Compound	Symmetry	System	Functional	Result
rhombohedral CoPt2Ni2	R3m	neutral Pt monovacancy (next to 3 Ni and 9 Pt), 35-atom host supercell	SOGGA	electronic density of states near the Fermi level (within about 0.4 eV) 1.385 states/eV per atom; spin polarisation in the vicinity of the Fermi level -55.78 %; total magnetic moment per cell 26.21 μB; highest spin moment of any atom 1.909 μB
orthorhombic TaV3Co2	Fmm2	-	SOGGA11	electronic density of states near the Fermi level (within about 0.4 eV) 1.290 states/eV per atom; mixing energy relative to Ta2Co and V2Co in the I4/mcm structure 18.82 meV per atom
OsO2Cl2	-	sheet	LDA	electronic density of states near the Fermi level (within about 0.4 eV) 0.722 states/eV per atom
tetragonal Ca2AuZn4Si3	P-4m2	neutral Au self-interstitial, 30-atom host supercell	r²SCAN+SOC	electronic density of states near the Fermi level (within about 0.4 eV) 0.212 states/eV per atom